Simulation summary

Formula, Symmetry, Case, Functional, Remark, Result, experimental value
orthorhombic MoTiN2, "Pmmn, no. 59", -, HSE06, -, magnetic moment 0.00 μB/atom, -
(012) monoclinic Ni5Co3 surface, "P2/m, no. 10", -, r²SCAN, "on (012), next to Co and Ni", dissociative chemisorption energy of CH4 with fragments on neighbouring sites at the r²SCAN level 0.01 eV, -
(010) monoclinic Co4Fe5Ge surface, "C2/m, no. 12", -, r²SCAN, -, WF 4.80 eV, -
hexagonal Zr3InN2, "P63/mmc, no. 194", "V_N[0], N-rich limit", r²SCAN, -, energy of formation 3.74 eV, -
monoclinic Bi5S7, "C2/m, no. 12", -, r2SCAN+rVV10, -, ΔE_f -0.37 eV atom⁻¹, -
rhombohedral Bi2Se3, R-3m, -, HSE06, -, calculated band gap E_g 0.82 eV, "band gap = 0.27 eV (tetradymite, 298 K)"
Ni2SiO4 spinel, -, -, r2SCAN+U+rVV10, -, volumetric mass density 5.36 g/cm³; energy relative to the most stable decomposition products -17 meV per atom, "density = 5.346 g/cm³ (spinel, from X-ray cell)"
rhombohedral Mg2P2Se6, "R-3, no. 148", -, vdW-DF-cx, -, calculated band gap E_g 2.01 eV, -
orthorhombic NbScP, "Pnma, no. 62", -, LDA, -, magnetic moment 0.00 μB/atom, -
PdSe, P42/mbc, interstitial C, "r2SCAN, against HSE06's band edges", -, "depth of the donor charge transition level from the CBM 0.14 eV; deepest defect transition level, from the nearer of the VBM and CBM 0.14 eV", -
(110) monoclinic ZnCu2Ce2 surface, "C2/m, no. 12", -, r²SCAN, -, E_surf 0.95 J/m², -
FeCo7, Fm-3m, interstitial B, r²SCAN, -, E_b of one added B atom -0.97 eV; volume change on inserting one B atom 5.6 Å^3; M_tot(host cell + one B atom) − M_tot(host cell) -1.53 μ_B, -
(001) tetragonal PdTiZr surface, "P4/nmm, no. 129", -, r2SCAN+rVV10, -, E_surf 2.14 J/m², -
(101) orthorhombic RhTaGe surface, "Pnma, no. 62", -, r²SCAN, -, E_surf 2.39 J/m², -
(110) tetragonal SnHgMgSe4 surface, "I-4, no. 82", -, r2SCAN+rVV10, -, E_surf 0.62 J/m², -
(10-14) rhombohedral TaHfC2 surface, "R-3m, no. 166", -, r²SCAN, -, adsorption energy of CO calculated with the r²SCAN functional -0.802 eV, -